## tetragonal HfSiO$_{4}$ [I4$_{1}$/amd], B$_{Si}$–B$_{Si}$ center, charge -1, spin 1/2, about C1 symmetry, nucleus: O with 1 B at 1.45 Å and 2 Hf at 2.13 to 2.23 Å, 2.51 Å from the atom with the most spin
HSE06 results
remark: this charge is never the stable one
smallest-magnitude principal value of the ¹⁷O hyperfine tensor: 3.42 MHz
oxygen-17 hyperfine interaction tensor eigenvalue with the middle absolute value: 3.69 MHz
¹⁷O principal hyperfine coupling constant (largest in magnitude): -15.9 MHz
core contribution to the ¹⁷O Fermi contact term: 5.22 MHz

## amorphous Ga-Zn oxide (Ga:Zn = 1:1), O atom (bonded to 2 Ga and 1 Zn; 2.04 Å from the defect) at an O vacancy (charge 0; the missing O was bonded to 2 Ga and 2 Zn; nearest metals Ga at 1.2 Å, Ga at 1.6 Å, Zn at 2.4 Å, Zn at 2.4 Å and Zn at 3.4 Å)
LAK on r²SCAN geometries results
remark: such values missed their lab check; a learned potential made the glass
NQCC C_Q for ¹⁷O: 5.09 MHz

## ZnSe (F-43m) with N on 6.25% of the Se sites (1.4×10²¹ cm⁻³), periodic array of neutral dopants, at the undoped r2SCAN lattice, no spin-orbit coupling
LAK on r²SCAN geometries results
remark: the same calculation in HSE06 missed its lab check
calculated bandgap shift of the undoped host with the same number of holes and a uniform compensating background: 0.025 eV
upward shift of the absorption onset energy (pristine host, same hole density, uniform neutralising background): 0.437 eV
m*$_{h}$,opt of the undoped host at matched carrier density with jellium compensation: 0.747 m_e
unscreened ħω_p (undoped host, same hole concentration in jellium): 1.59 eV

## aqueous-phase cleavage by H$_{3}$PO$_{4}$ of the Hf-N bond in the nitrogen-rich hafnium nitride cluster model Hf(NH$_{2}$)$_{3}$-NHHf(NH$_{2}$)$_{3}$, microsolvated by 3 extra waters, 1 mol/L etchant, metal binds the entering ligand first
ωB97M-V/C-PCM//B3LYP-D4 results
remark: this method missed its lab check; the change with temperature is unreliable; the metal has fewer neighbors than in many solids, so may react far more easily than its film; the metal may hold too few waters; ωB97M-V's barriers on metals are below measured ones; forms with a further bridge, which can be much lower, were left out
log10(k$_{Eyring}$/s⁻¹) per bond at 80 °C with 1 mol/L etchant: 0.6
log10(k$_{Eyring}$/s⁻¹) per bond at 160 °C with 1 mol/L etchant: 2.7